Simulation summary

1. fluorite-type Ga₂Pt [Fm3̄m], substitutional cobalt impurity at the platinum site (Co_Pt), 1 in 8: DFT-r2SCAN (remark: doubtful) density of states N(E) averaged over approximately EF ± 0.4 eV 0.431 states/eV per atom
2. ordered Mg₀.₂₅Zn₀.₇₅O [P3m1], neutral zinc-site vacancy (V_Zn) (site 3 of 3), 32-atom cell, from the pure elements: MACE-MPA-0+D3(BJ) (machine-learned potential) ΔEf 4.80 eV
3. fcc elemental iron(001) surface, 3.5 Å film: revPBE (remark: not the ground state) specific surface energy 1.81 J m-2 [lab value: Fe (γ, Fm-3m): mean surface energy = 2.1 J/m² (polycrystal)]
4. silicon(IV) oxide (SiO₂) [P1̄]: LAK theoretical largest spacing between adjacent energy levels near the Fermi level 6.326 eV, theoretical E_gap (HOMO-LUMO) 6.326 eV [lab value: SiO2 (hexagonal, P3121): band gap = 8.9 eV (direct)]
5. C₂TiW, (112̄0) slab, about 8 Å thick ({110} on the underlying cubic axes), with Hf for the outermost Ti: SCAN density of states N(E) averaged over approximately EF ± 0.2 eV 0.433 states/eV per atom
6. AlNb(010) surface [Cmmm], 12.9 Å film: r2SCAN+rVV10 work function 4.22 eV
7. Zr4CN3 [Pm-3m]: DFT-PBEsol density of states N(E) averaged over approximately EF ± 0.4 eV 0.285 states/eV per atom, Voigt–Reuss–Hill shear modulus 170.1 GPa, Hill Young's modulus EH 419.8 GPa, formation energy referenced to the Fm3̄m phases of ZrN and ZrC -33.61 meV per atom
8. lithium zinc phosphide (LiZnP), (110) slab, about 14 Å thick, with In for the outermost Li: PW91 theoretical direct band gap 0.945 eV
9. AlGaO₃(010) surface [Cc], 5.6 Å film: DFT-PBE electron affinity 3.78 eV
10. MgO₆Zn₅ [R3], neutral oxygen-site vacancy (V_O) (site 3 of 4), 24-atom cell, from the pure elements: DFT-PBE ΔEf 3.76 eV
11. holmium(III) nitride (HoN) [Fm3̄m]: DFT-PBEsol net magnetization 2.00 μB/atom [lab value: saturation moment per atom = 4.6 μB (0 K)]
12. ordered AlSb₀.₇₅As₀.₂₅ [P4̄3m]: DFT-r2SCAN empirical Vickers hardness estimate 5.269 GPa, polycrystalline longitudinal sound velocity 5.096 km/s, transverse wave speed cT in a polycrystalline solid 2.918 km/s, ΘD (elastic) 318.8 K
13. AgCl₂Li(110) surface [P4/mmm], 5.3 Å film: DFT-PBEsol electron affinity 3.77 eV
14. Al₃NbTi₂(101̄0) surface [P3̄m1], 7.8 Å film: DFT-PBEsol density of states N(E) averaged over approximately EF ± 0.2 eV 0.889 states/eV per atom
15. B₂FeNi(010) surface [Pmc2₁], 7.8 Å film: DFT-PBEsol (remark: doubtful) density of states N(E) averaged over approximately EF ± 0.2 eV 0.790 states/eV per atom
16. HfPdSi(001) surface [Pnma], 15.2 Å film: PW91 work function 3.52 eV
17. InGaAlSb3 [Pm]: DFT-r2SCAN reciprocal of the direction-averaged inverse hole effective mass 0.095 m_0
18. MgO [Fm-3m], (110) surface, 10.5 Å film: WC (remark: doubtful: it includes the strain energy of another functional's geometry) specific surface energy 2.29 J m-2 [lab value: MgO (Fm-3m): mean surface energy = 1.2 J/m² (approximate experimental value)]
19. ordered In₀.₅Al₁.₅O₃ [R3], neutral oxygen-site vacancy (V_O) (3-fold site), 40-atom cell, from the pure elements: DFT-r2SCAN (remark: doubtful: it includes the strain energy of another functional's geometry) ΔEf 6.77 eV
20. Ir₃O₈Ru [Cmmm], substitutional fluorine impurity at the oxygen site (F_O) (site 3 of 3), 6.25% F: DFT-PBE a-axis lattice constant 6.402 Å, b-axis lattice constant 6.475 Å, c-axis lattice parameter 6.353 Å, avg. dopant–NN distance (3 neighbors) 2.106 Å, atomic volume change ΔΩ/Ω0 1.167 %
21. MnSb₂Si(112̄0) surface [P3m1], 5.9 Å film: DFT (LDA) net magnetization 0.24 μB/atom
22. HgK₃Sb₃Zn₂ [R32]: PET-OMat-S (machine-learned potential) transverse wave speed cT in a polycrystalline solid 1.787 km/s, ΘD (elastic) 182.0 K
23. lutetium(III) fluoride (LuF₃) [P3̄m1], (101̄0)-oriented surface, 16.5 Å film: HSE06@PBE electron affinity 1.58 eV
24. AlB₂N₂P [Cm], substitutional oxygen impurity at the nitrogen site (O_N) (next to 1 B), 12.5% O: r2SCAN+D3(BJ) a-axis lattice constant 10.79 Å, b-axis lattice constant 2.889 Å, c-axis lattice parameter 4.795 Å, average distance from the dopant site to its nearest neighbor 1.421 Å, atomic volume change ΔΩ/Ω0 -3.807 %